Hf₃CN₂ (space group No. 10), O_N (site 1 of 3), substituted fraction x = 1/8
functional: rSCAN
average DOS within approximately ±0.4 eV of the Fermi level: 0.254 states/eV per atom

Ba₃N (space group No. 193)
functional: AM05
average DOS within approximately ±0.4 eV of the Fermi level: 0.866 states/eV per atom

CoPtNi₂Si₄ (space group No. 11)
functional: DFT (PBEsol)
average DOS within approximately ±0.4 eV of the Fermi level: 0.305 states/eV per atom

Ti7CN6 (space group R-3m), Zr substituting for Ti (site 2 of 4), 14.3% Zr
functional: DFT (PBE)
average DOS within approximately ±0.4 eV of the Fermi level: 0.377 states/eV per atom

TiCoPtAl (space group No. 47), Ni_Pt, 25% Ni substitution
functional: r2SCAN meta-GGA
average DOS within approximately ±0.4 eV of the Fermi level: 0.460 states/eV per atom
spin polarization P close to the Fermi level: 48.79 %
total magnetization of the cell: 5.591 μ_B
highest spin magnetic moment among all atomic sites: 1.409 μ_B

Li₂MgBi (space group No. 123), Sb_Bi, substituted fraction x = 1/8
functional: DFT (PBE)
remark: doubtful
average DOS within approximately ±0.4 eV of the Fermi level: 0.257 states/eV per atom

Li2ZnVO4 (space group P-6m2)
functional: LDA+U
average DOS within approximately ±0.4 eV of the Fermi level: 0.091 states/eV per atom

A15 Nb₃Pt
functional: DFT (PBE)
remark: doubtful
average DOS within approximately ±0.4 eV of the Fermi level: 1.040 states/eV per atom

Ta₈C₅ (space group No. 166), neutral V_C (site 3 of 3), simulation box of 26 atoms
functional: DFT (PBE)
average DOS within approximately ±0.4 eV of the Fermi level: 0.519 states/eV per atom

B1 YS, neutral V_Y, simulation box of 32 atoms
functional: DFT (PBE)
average DOS within approximately ±0.4 eV of the Fermi level: 0.426 states/eV per atom

WRuIr₂O₈ (space group No. 65), neutral W_Ir, simulation box of 24 atoms
functional: LAK
average DOS within approximately ±0.4 eV of the Fermi level: 0.263 states/eV per atom

ZrNbMo₂S₈ (space group No. 156), Sb_Mo (site 2 of 2), substituted fraction x = 1/6
functional: vdW-DF-C09
average DOS within approximately ±0.4 eV of the Fermi level: 0.365 states/eV per atom

Rb₂AgBiBr₆ (space group No. 123)
functional: DFT-LDA
remark: doubtful
average DOS within approximately ±0.4 eV of the Fermi level: 0.115 states/eV per atom

CoNi3Si8 (space group Pmmm), Pt substituting for Ni (site 2 of 2), 1 in 6
functional: DFT (PBEsol)
average DOS within approximately ±0.4 eV of the Fermi level: 0.189 states/eV per atom

SnPt2Se6 (space group P-3m1)
functional: DFT (PBE)
average DOS within approximately ±0.4 eV of the Fermi level: 0.205 states/eV per atom

ordered Ta₀.₅Nb₀.₅C (space group No. 166)
functional: DFT (PBEsol)
average DOS within approximately ±0.4 eV of the Fermi level: 0.345 states/eV per atom